First-principles data

HISS run on nitrogen on the oxygen site with added fluorine near the interface of a-Al2O3 on a-InGaZnO4, depth in a-InGaZnO4 = 0.2 Å, relative to interface 1 (remark: one site in one model; shallow levels aren't counted; includes a wider rearrangement of the stack; its depth differs with its charge) finished: equilibrium charge state for EF = E_VBM of a-InGaZnO4 = 6 e